Calculated properties

Task: estimate the r2SCAN+rVV10 result for P21/c ZrO₂ with 18.8% of the cations replaced by Sc, charge-balanced by O vacancies at 4.69% site concentration (fully relaxed, single Zr₂₆Sc₆O₆₁ SQS).
Answer: lattice parameter β of the monoclinic cell 99.4 degrees and crystal volume per cation-sublattice site 34.87 Å³

Q: What does r2SCAN+rVV10 give for the monoclinic P21/c phase of ZrO₂ with 6.25% uncompensated vacancies on the O sublattice (σ = 0, Zr₃₂O₆₀ supercell)?
A: The lattice parameter β of the monoclinic cell is 98.9 degrees and the crystal volume per cation-sublattice site is 34.84 Å³.

Task: estimate the r2SCAN+rVV10 result for monoclinic (P21/c) Hf0.5Zr0.5O2 with Se on 3.12% of the anion sites (fully relaxed, single Hf₁₆Zr₁₆O₆₂Se₂ SQS).
Answer: lattice parameter β of the monoclinic cell 98.9 degrees and crystal volume per cation-sublattice site 35.07 Å³

Q: What does r2SCAN+rVV10 give for monoclinic (P21/c) HfO2 with Cr on 6.25% of the cation sites and compensating vacancies on 1.56% of the O sites (stress-free, one quasi-random Hf30Cr2O63 cell)?
A: The lattice parameter β of the monoclinic cell is 99.3 degrees, the crystal volume per cation-sublattice site is 34.12 Å³ and the total spin moment of the supercell, FM-initialized is 6 μ_B.

Q: What does r2SCAN+rVV10 give for monoclinic (P21/c) HfO2 with Si on 12.5% of the cation sites (stress-free, one quasi-random Hf28Si4O64 cell) (remark: the monoclinic phase is strongly distorted)?
A: The lattice parameter β of the monoclinic cell is 96.9 degrees and the crystal volume per cation-sublattice site is 33.68 Å³.

Task: estimate the r2SCAN+rVV10 result for monoclinic (P21/c) HfO2 with Er on 18.8% of the cation sites and compensating vacancies on 4.69% of the O sites (stress-free, one quasi-random Hf26Er6O61 cell).
Answer: lattice parameter β of the monoclinic cell 98.7 degrees and crystal volume per cation-sublattice site 35.19 Å³

Task: estimate the r2SCAN+rVV10 result for monoclinic (P21/c) HfO2 with C on 12.5% of the cation sites (stress-free, one quasi-random Hf28C4O64 cell).
Answer: lattice parameter β of the monoclinic cell 98.5 degrees and crystal volume per cation-sublattice site 34.47 Å³

Q: What does r2SCAN+rVV10 give for P21/c ZrO₂ with 6.25% of the cations replaced by Fe, charge-balanced by O vacancies at 1.56% site concentration (fully relaxed, single Zr₃₀Fe₂O₆₃ SQS)?
A: The lattice parameter β of the monoclinic cell is 99.2 degrees, the crystal volume per cation-sublattice site is 34.89 Å³ and the total spin moment of the supercell, FM-initialized is 10 μ_B.

Q: What does r2SCAN+rVV10 give for monoclinic (P21/c) Hf0.5Zr0.5O2 with Y on 3.12% of the cation sites, Sc on 3.12% of the cation sites and compensating vacancies on 1.56% of the O sites (stress-free, one quasi-random Hf15Zr15YScO63 cell)?
A: The lattice parameter β of the monoclinic cell is 99.2 degrees and the crystal volume per cation-sublattice site is 34.79 Å³.

Q: What does r2SCAN+rVV10 give for P21/c ZrO₂ with 3.12% of the cations replaced by Sr, charge-balanced by O vacancies at 1.56% site concentration (fully relaxed, single Zr₃₁SrO₆₃ SQS)?
A: The lattice parameter β of the monoclinic cell is 99.0 degrees and the crystal volume per cation-sublattice site is 35.28 Å³.

Q: What does r2SCAN+rVV10 give for monoclinic (P21/c) Hf0.5Zr0.5O2 with Mo on 12.5% of the cation sites and compensating vacancies on 6.25% of the cation sites (stress-free, one quasi-random Zr14Hf12Mo4O64 cell)?
A: The lattice parameter β of the monoclinic cell is 98.6 degrees and the crystal volume per cation-sublattice site is 34.39 Å³.

Task: estimate the r2SCAN+rVV10 result for monoclinic P21/c HfO₂ doped with 6.25% Ce on the cation sites (Hf₃₀Ce₂O₆₄ SQS supercell, one configuration, matched to the polar phase's (001) plane at +3% biaxial strain, own lowest-energy orientation).
Answer: lattice parameter β of the monoclinic cell 99.4 degrees, crystal volume per cation-sublattice site 35.37 Å³ and average in-plane normal stress, (σ1 + σ2)/2, tension positive 3.9 GPa